DFT results

[DFT (r2SCAN)] CaPdZn2Ge [Imm2, no. 44], (100) surface plane, 4.1 Å film: ⟨d_NN⟩ = 2.605 Å, film thickness measured between the outermost atomic centers = 3.502 Å, shortest interatomic distance d_min = 2.502 Å
[r²SCAN+D3(BJ)] HfSnPtSe6 [R3], sheet, 1 layer: ⟨d_NN⟩ = 2.568 Å, distance between the outermost atomic planes = 3.042 Å, lattice parameter along the a axis = 6.466 Å
[DFT (PBEsol)] Sc3CoCu2 [Cmmm, no. 65], (010) surface plane, 20.2 Å film: ⟨d_NN⟩ = 2.656 Å, film thickness measured between the outermost atomic centers = 17.70 Å, shortest interatomic distance d_min = 2.563 Å
[DFT (r2SCAN)] NbW2Ge2Si4 [I4mm, no. 107], (110) surface plane, 6.9 Å film: ⟨d_NN⟩ = 2.563 Å, film thickness measured between the outermost atomic centers = 4.935 Å, shortest interatomic distance d_min = 2.463 Å
[r²SCAN+D3(BJ)] NiV2Se6 [C2/m, no. 12], 2D form, 2 layers: ⟨d_NN⟩ = 2.388 Å, distance between the outermost atomic planes = 9.755 Å, mean layer spacing = 6.117 Å
[DFT (PBEsol)] GdHg, (110) film, about 13 Å thick, with La for the outermost Gd: ⟨d_NN⟩ = 3.181 Å, distance between the outermost atomic planes = 10.81 Å, distance from a substituted site to the nearest host atom in the film = 3.209 Å
[DFT (PBEsol)] WIr, slab cut parallel to the (110) plane, about 8 Å thick, with Rh for the outermost Ir: ⟨d_NN⟩ = 2.587 Å, distance between the outermost atomic planes = 6.804 Å, distance from a substituted site to the nearest host atom in the film = 2.602 Å
[DFT (r2SCAN)] Pd2AgGa [P4/mmm, no. 123], (110) surface plane, 8.2 Å film: ⟨d_NN⟩ = 2.608 Å, film thickness measured between the outermost atomic centers = 6.612 Å, shortest interatomic distance d_min = 2.497 Å
[hybrid DFT (HSE06)] FrCdI3 [C2/m, no. 12], (001) surface plane, 6.1 Å film: ⟨d_NN⟩ = 3.012 Å, film thickness measured between the outermost atomic centers = 3.311 Å, shortest interatomic distance d_min = 2.747 Å
[hybrid DFT (HSE06)] SrCa5O6 [C2/m, no. 12], (010) surface plane, 15.4 Å film: ⟨d_NN⟩ = 2.321 Å, film thickness measured between the outermost atomic centers = 13.55 Å, shortest interatomic distance d_min = 2.256 Å
[DFT (PBEsol)] SrIr2Si2, slab cut parallel to the (100) plane, about 8 Å thick (on the ordered crystal's own axes), with Ni for the outermost Ir: ⟨d_NN⟩ = 2.522 Å, distance between the outermost atomic planes = 6.554 Å, distance from a substituted site to the nearest host atom in the film = 2.327 Å
[DFT (PBEsol)] CsUAuSe3 [Cmcm, no. 63], (110) surface plane, 4.0 Å film: ⟨d_NN⟩ = 2.665 Å, film thickness measured between the outermost atomic centers = 2.603 Å, shortest interatomic distance d_min = 2.452 Å
[DFT (r2SCAN)] Ba4SiGe [R-3m, no. 166], (11-20) surface plane, 5.5 Å film: ⟨d_NN⟩ = 3.213 Å, film thickness measured between the outermost atomic centers = 2.878 Å, shortest interatomic distance d_min = 3.206 Å
[DFT (r2SCAN)] ZrCu2In [Fm-3m, no. 225], (110) surface plane, 9.0 Å film: ⟨d_NN⟩ = 2.721 Å, film thickness measured between the outermost atomic centers = 7.103 Å, shortest interatomic distance d_min = 2.678 Å
[DFT (PBEsol)] MgAg2TiSe4 [I-4, no. 82], (100) surface plane, 14.8 Å film: ⟨d_NN⟩ = 2.453 Å, film thickness measured between the outermost atomic centers = 14.64 Å, shortest interatomic distance d_min = 2.301 Å
[DFT (r2SCAN)] Hf2PdSi2 [C2/m], (100) surface, 8.9 Å film: ⟨d_NN⟩ = 2.531 Å, film thickness measured between the outermost atomic centers = 8.224 Å, shortest interatomic distance d_min = 2.376 Å
[DFT (r2SCAN)] Sr3AgIn [Cmcm], (001) surface, 8.5 Å film: ⟨d_NN⟩ = 3.353 Å, film thickness measured between the outermost atomic centers = 5.758 Å, shortest interatomic distance d_min = 3.171 Å
[DFT (r2SCAN)] TiNb4Mo5 [P4/mmm], (110) surface, 4.5 Å film: ⟨d_NN⟩ = 2.623 Å, film thickness measured between the outermost atomic centers = 2.147 Å, shortest interatomic distance d_min = 2.597 Å
[DFT (r2SCAN)] TiIr5 [Cmmm, no. 65], (100) surface plane, 7.6 Å film: ⟨d_NN⟩ = 2.618 Å, film thickness measured between the outermost atomic centers = 5.707 Å, shortest interatomic distance d_min = 2.602 Å
[DFT (r2SCAN)] CaCuO2 [Cmmm, no. 65], (110) surface plane, 18.9 Å film: ⟨d_NN⟩ = 1.983 Å, film thickness measured between the outermost atomic centers = 18.01 Å, shortest interatomic distance d_min = 1.753 Å
[hybrid DFT (HSE06)] Ag2GeS3 [Imm2, no. 44], (100) surface plane, 7.6 Å film: ⟨d_NN⟩ = 2.276 Å, film thickness measured between the outermost atomic centers = 6.482 Å, shortest interatomic distance d_min = 2.119 Å
[DFT (PBEsol)] MnAlSi [P4/nmm, no. 129], (001) surface plane, 17.1 Å film: ⟨d_NN⟩ = 2.447 Å, film thickness measured between the outermost atomic centers = 14.98 Å, shortest interatomic distance d_min = 2.392 Å
[rev-vdW-DF2] Sb2Te3Se2 [Cm] (remark: doubtful): ⟨d_NN⟩ = 2.840 Å, lattice parameter along the a axis = 14.34 Å, c-axis length = 8.630 Å, conventional unit-cell parameter β = 112.7 °, average distance from Te to its 2 nearest neighbors = 2.899 Å, average distance from Se to its 2 nearest neighbors = 2.799 Å
[HSE06+D3] ZrS2 [R-3m, no. 166], 2D form, 5 layers: ⟨d_NN⟩ = 2.557 Å, distance between the outermost atomic planes = 27.30 Å, mean layer spacing = 6.105 Å